formula	symmetry	case	theory	remark	result
rhombohedral Zn5HgSSe5	R3, rhombohedral	on the lattice of Cd5HgSSe5	HSE06	-	calculated smallest direct gap 1.228 eV
triclinic C26H8Cl2F14N2O4	P-1, triclinic	-	rVV10	-	energy of formation -0.7 eV per atom
Pb4SSe2Te	I-42m	-	r2SCAN	-	mean electron mass 0.46 electron masses
tetragonal Ti2WMn3	P4/mmm, tetragonal	-	PBEsol	-	lowest optical phonon at the zone centre (negative if imaginary) 100.2 cm⁻¹
monoclinic MnPt2Co3	C2/m, monoclinic	-	PET-OMat-S (machine-learned potential)	-	volume 12 Å³ per atom
tetragonal BaCa2NP	P4/mmm, tetragonal	at 4.5 GPa	HSE06	-	volume 23 Å³ per atom
GaSbSe3	Cc	-	LDA	doubtful	hole mass (harmonic mean over directions) 0.938 m_e
hexagonal MgNi6As4	P-6m2, hexagonal	-	BEEF-vdW	-	volume 14 Å³ per atom